* amorphous InGaZnO4, O atom (of a hydroxyl; neighbours Ga at 1.88 Å (which has 4 O), Zn at 2.28 Å (5 O), In at 2.31 Å (3 O); H at 1.021 Å; 1.02 Å from the defect) at interstitial H (charge -1; as a hydroxyl; nearest metals Ga at 2.3 Å, Ga at 2.5 Å, Zn at 2.8 Å, In at 2.9 Å and In at 3.0 Å): HSE06 on r2SCAN geometries (remark: such values missed their lab check; a learned potential made the glass; it may ionize in a larger cell; metals trap two of the electrons, and in HSE06 such forms are almost never as stable as charge +1; includes a lasting rearrangement of the glass) ¹⁷O quadrupole coupling C_Q (eQV_zz/h) -4.00 MHz, electric field gradient asymmetry parameter 0.53